Computed values

formula & space group & theory & mean Bader basin volume (C) [Å³] & mean Bader basin volume (H) [Å³] & mean Bader basin volume (O) [Å³] & mean Bader basin volume (N) [Å³] \\
\hline
C6H8N2O & P21/c & r2SCAN+rVV10 & 9.6 & 5.0 & 16.6 & 16.3 \\